Computed values

r2SCAN with semicore states predicts that an In atom (bonded to 5 O at 2.03 to 2.25 Å) in amorphous In-Zn oxide (In:Zn = 5:1) (defect-free, quenched sample 3) (remark: such values missed their lab check, which had only other elements; a learned potential made the glass) has a ¹¹⁵In quadrupolar coupling constant C_Q of 303 MHz.

LAK on r2SCAN geometries gives an In atom (bonded to 6 O; 2.68 Å from the defect) at an O vacancy holding two H (charge +2; as one H on metal and a hydroxyl; the missing O was bonded to 4 In; nearest metals In at 1.9 Å, In at 2.4 Å, In at 2.5 Å, In at 2.9 Å and Zn at 3.5 Å) in indium zinc oxide (amorphous, 2 In per 1 Zn) (remark: such values missed their lab check, which had only other elements; a learned potential made the glass) a ¹¹⁵In quadrupolar coupling constant C_Q of 298 MHz.

LAK on r2SCAN geometries gives an In atom (bonded to 6 O; 3.42 Å from the defect) at an O vacancy holding two H (charge 0; as two H on metals; the missing O was bonded to 1 In and 2 Ga; nearest metals Ga at 2.0 Å, Ga at 2.2 Å, In at 2.7 Å, In at 3.4 Å and In at 3.6 Å) in amorphous In-Ga-Zn oxide (In:Ga:Zn = 3:1:1) (remark: such values missed their lab check, which had only other elements; a learned potential made the glass) a ¹¹⁵In quadrupolar coupling constant C_Q of -275 MHz.